Calculated properties

* La1 Mg2 N4 V1 (Pmn2$_1$, no. 31): DFT-r2SCAN electron effective mass along [001] 2.0 m0, m$_e$*[010] 3.1 m0, electron m* (∥ a) 3.3 m0
* Y3Pt4Ga2 (C2/m): DFT-r2SCAN C44 28.5 GPa, C55 42.9 GPa, C66 36.0 GPa, C15 -13.3 GPa, C25 -27.9 GPa, C35 -8.6 GPa